Simulation summary

formula & space group & case & functional & remark & result \\
\hline
Ge(110) surface with all other surface sites capped by H & - & reaction H2Se(g) → SeH* + H* (dissociative adsorption) at two bonded surface atoms (bare Ge and bare Ge), 1.36 nm² simulation cell & transition-state theory on HSE06-D3(BJ)//r2SCAN+rVV10 & r2SCAN+rVV10 missed its lab check on barriers & log10 k$_{ads}$→TS (k in s⁻¹) at 300 °C 10.6; log10 k$_{ads}$→TS (k in s⁻¹) at 400 °C 10.9; log10 k$_{ads}$→TS (k in s⁻¹) at 500 °C 11.1 \\
clean (0001)-oriented α-Al$_{2}$O$_{3}$ surface & - & S atom (bonded to H and C, and to Al of the surface) of intact adsorbed EtSH, areal coverage of 0.73 per square nanometer & r2SCAN ΔSCF on r2SCAN+rVV10 geometries & not checked against measurements & S 2p3/2 binding energy minus that of S attached to H and C in gaseous CH3CH2SH 0.72 eV; initial-state part of the S 2p3/2 shift (relative to S bonded to H and C in gaseous EtSH) 1.82 eV; final-state (screening) part of the S 2p3/2 shift (relative to S bonded to H and C in gaseous EtSH) -1.10 eV \\
β-Si3N4 & P63/m & P on Si's site next to interstitial H, charge 0, Cs symmetry, local vibrational mode: the 3rd highest of 3, mostly of atoms other than the defect's H, in a phonon gap & RPBE at r2SCAN's lattice & its lab check passed, but had no case like this & vibrational frequency in the harmonic approximation 794 cm^-1 \\
non-crystalline In-Ga oxide of metal composition In:Ga = 1:2 & - & O atom (bonded to 1 In and 2 Ga; 1.59 Å from the defect) at interstitial H (charge +1; as a hydroxyl; nearest metals Ga at 2.5 Å, Ga at 2.6 Å, In at 2.7 Å, Ga at 2.7 Å and In at 2.9 Å) & r2SCAN meta-GGA & not checked against measurements; a learned potential made the glass; includes a lasting rearrangement of the glass; without the cell's charged background, about 0.2 eV higher per unit of positive charge; with the core hole its sign may differ & initial-state oxygen 1s core-electron binding energy minus its mean value in the film without defects 0.94 eV; initial-state O 1s core-level binding energy shift relative to the same atom in the defect-free structure 0.82 eV \\